Pt3Ag3Te8 (R-3m), Se substituting for Te (next to 1 Ag and 3 Pt), 1 in 16 by r²SCAN => lattice parameter a 8.126 Å, c-axis lattice parameter 20.02 Å, average of the 4 shortest interatomic distances from the doping site 2.656 Å, per-atom volume change ΔV/V0 -1.240 %
Bi2O3 (Pbcn), (010) surface, 5.2 Å film by HSE => calculated energy gap 4.04 eV [experiment: Bi2O3 (phase not stated): band gap = 2.8 eV (n-type)]
(100) tetragonal Ga₃NP₂ surface (I4̄m2, no. 119), thickness t = 7.3 Å by r²SCAN => IP 5.21 eV
Mg3MnO4 (I4/mmm), (100) surface, 8.5 Å film by HSE (remark: not the ground state) => electron affinity (EA) 1.54 eV
monoclinic TlNa₂As (P2₁/m, no. 11) by r²SCAN => lattice parameter a 6.372 Å, b 4.498 Å, c-axis lattice parameter 7.900 Å
(001) orthorhombic TiGe surface (Cmcm, no. 63), thickness t = 16.5 Å by HSE => calculated energy gap 0.00 eV
orthorhombic AlGa₄Au₃Ca₂ (C222, no. 21), Ge dopant on a Ga site (site 2 of 3), substitution level 1/12 by PET-OMAD-S (machine-learned potential) => ΔE_sub 0.28 eV
orthorhombic MoTa₅ (Cmmm, no. 65) by PET-OMAD-S (machine-learned potential) => bulk modulus K 185 GPa